Calculated properties

## LiF (Fm-3m), -0.5% biaxial strain in the (111) plane
DFT-PBE results
remark: doubtful
orientationally averaged effective hole mass (harmonic average): 2.453 mₑ

## trigonal HfSiC2 (P3m1), -1.6% [1-100] uniaxial strain
DFT-PBEsol results
remark: doubtful
orientationally averaged effective hole mass (harmonic average): 0.718 mₑ

## rhombohedral zinc silicon nitride (ZnSiN2) (R-3m), (0001) in-plane biaxial strain of -1.6%
DFT-PBE results
orientationally averaged effective hole mass (harmonic average): 0.669 mₑ
E_strain: 8.957 meV/atom
average in-plane normal stress (+ tensile, − compressive): -10.29 GPa

## Ca3NSb (Pm-3m), +1.6% uniaxial strain along [001], other dimensions held
DFT-PBEsol results
orientationally averaged effective hole mass (harmonic average): 0.148 mₑ
E_strain: 2.264 meV/atom
uniaxial stress (tension positive): 2.007 GPa